Formula, Space group, Case, Functional, Density of states within about 0.4 eV of the Fermi energy [states/eV per atom]
ZrTi2TaN4, "P2/m, #10", -, r2SCAN meta-GGA, 0.408
MgScS2, R-3m, "neutral S interstitial, 28-atom cell", r2SCAN meta-GGA, 0.331